First-principles data

Ni diffusion along the coincidence-site-lattice interface between Rh(111) and Al-terminated α-Al2O3(0001), matched at 3:1 surface cells, rotated by 30°, Al2O3 strained by -2.2% and -2.2% by DFT-PBEsol (remark: the same calculation in r2SCAN missed its lab check; an idealized interface; the cell's two interfaces act on each other across the thin layer) → vacancy-mediated migration barrier of substitutional Ni on Rh sites along [-101], as an Ni–vacancy pair 1.62 eV, vacancy-mediated migration barrier of substitutional Ni on Rh sites along [1-21], as an Ni–vacancy pair 1.62 eV, Ni interstitial/interstitialcy migration energy, [-101] direction 1.43 eV, Ni interstitial/interstitialcy migration energy, [1-21] direction 1.43 eV